When the recoil ejection of AlO from the surface of pristine Al(111) after an uptake of 1.2 O atoms nm⁻² (AlO kicked as a unit along the outward surface normal, shared ligands included, bound by 9 Al-Al and 2 O-Al bonds, Al 0.76 Å below the topmost atom, 0.83 nm² supercell, T = 0 K, one 11.1 eV recoil trajectory) is calculated with r2SCAN molecular dynamics, the magnetic moment summed over the atomic spheres of the AlO at 7.67 fs is 0.00 μ_B, the magnetic moment summed over the atomic spheres of the AlO at 15.41 fs is 0.00 μ_B, the magnetic moment summed over the atomic spheres of the AlO at 23.23 fs is 0.00 μ_B, the magnetic moment summed over the atomic spheres of the AlO at 32.59 fs is 0.00 μ_B, the magnetic moment summed over the atomic spheres of the AlO at 42.27 fs is 0.00 μ_B and the magnetic moment summed over the atomic spheres of the AlO at 53.71 fs is 0.00 μ_B.